PBEsol (partly with r²SCAN force constants) + T-matrix and Boltzmann transport run on α-gallium oxide, Zn atom occupying a Ga lattice site (Zn_{Ga}), within the relaxation time approximation at 300 K, 1 × 10^20 defects per cm^3, each with charge +1 and 2 unpaired electrons, no scattering by free carriers (remark: the same calculation in r2SCAN missed its lab check on dopants that give free carriers; the defect's scattering is probably a little low; leaves out scattering by the defect's spin or reorientation; the change in the bonds probably reaches beyond the atoms calculated; sensitive to a small gap between the defect's levels) finished: frequency up to which the spectral thermal conductivity integrates to 50% of κ_lat = 2.4 THz, MFP at the 50% point of the phonon thermal conductivity accumulation function = 63 nm
PBEsol (partly with r²SCAN force constants) + T-matrix and Boltzmann transport run on α-Al2O3 (R-3c), interstitial P, charge -1, no free-carrier scattering, 1e20 defects/cm³, 300 K, relaxation-time approximation (remark: the same calculation in r2SCAN missed its lab check on dopants that give free carriers; the defect's scattering is probably a little low) finished: frequency up to which the spectral thermal conductivity integrates to 50% of κ_lat = 3.6 THz, MFP at the 50% point of the phonon thermal conductivity accumulation function = 39 nm